[DFT-PBE] TiZrFeSrO6 (F-43m, No. 216): density = 4.866 g/cm³, mean distance to the nearest neighbour = 2.137 Å, lattice constant a = 8.025 Å, mean distance from the Fe site to its 12 nearest neighbours = 2.838 Å
[DFT-PBEsol] TiSiO4 (P63mc, No. 186): density = 1.880 g/cm³, mean distance to the nearest neighbour = 1.655 Å, lattice constant a = 5.594 Å, lattice constant c = 9.121 Å, mean distance from the Ti site to its 4 nearest neighbours = 1.797 Å
[DFT-PBEsol] InCo3O6 (R3, No. 146): density = 6.899 g/cm³, mean distance to the nearest neighbour = 1.895 Å, lattice constant a = 4.958 Å, lattice constant c = 13.14 Å, mean distance from the Co site to its 6 nearest neighbours = 1.920 Å
[DFT-PBE] ordered Al0.25Ga0.75N (Pc, No. 7): density = 5.285 g/cm³, mean distance to the nearest neighbour = 1.932 Å, lattice constant a = 6.097 Å, lattice constant b = 5.534 Å, lattice constant c = 6.097 Å, β of the conventional cell = 116.8 °
[rev-vdW-DF2] FeNbSe4 (P2/m): density = 6.330 g/cm³, mean distance to the nearest neighbour = 2.460 Å, lattice constant a = 5.730 Å, lattice constant b = 3.427 Å, lattice constant c = 6.209 Å, β of the conventional cell = 90.96 °
[DFT-r2SCAN] Cd2HgZnTe4 (P3m1), P3m1 order with 30% unlike pairs: density = 6.176 g/cm³, mean distance to the nearest neighbour = 2.770 Å, lattice constant a = 4.549 Å, lattice constant c = 30.04 Å
[DFT-PBE] ZrSiO4 (P-6m2, No. 187): density = 2.138 g/cm³, mean distance to the nearest neighbour = 1.712 Å, lattice constant a = 5.876 Å, lattice constant c = 9.521 Å, mean distance from the Zr site to its 4 nearest neighbours = 1.958 Å [experiment: ZrSiO4 (zircon, I41/amd): density 4.69 g/cm³ (298 K)]
[DFT-PBEsol] BeTe (F-43m): density = 5.133 g/cm³, mean distance to the nearest neighbour = 2.430 Å, lattice constant a = 5.612 Å, mean distance from the Be site to its 4 nearest neighbours = 2.430 Å [experiment: density 5.09 g/cm³ (zincblende, calculated (X-ray) density), a = 5.626 Å (sphalerite, 298 K)]
[PBE+D3(BJ)] Ge2S3Se (P3m1): density = 4.443 g/cm³, mean distance to the nearest neighbour = 2.447 Å, lattice constant a = 3.456 Å, lattice constant c = 23.15 Å, mean distance from the Ge site to its 6 nearest neighbours = 2.455 Å
[DFT-PBEsol] ordered Ru2Ge0.5Si0.5 (P-6m2, No. 187): density = 10.44 g/cm³, mean distance to the nearest neighbour = 2.480 Å, lattice constant a = 4.203 Å, lattice constant c = 5.250 Å, mean distance from the Ru site to its first shell of neighbours = 2.697 Å
[DFT-PBE] Ge5STe4 (I4/mmm): density = 5.808 g/cm³, mean distance to the nearest neighbour = 2.846 Å, lattice constant a = 4.189 Å, lattice constant c = 29.52 Å, mean distance from the Ge site to its 6 nearest neighbours = 2.962 Å
[rev-vdW-DF2] ZnSnTe2 (Pmmn, No. 59), pressure: 4 GPa: density = 7.098 g/cm³, mean distance to the nearest neighbour = 2.895 Å, mean distance from the Zn site to its 3 nearest neighbours = 2.830 Å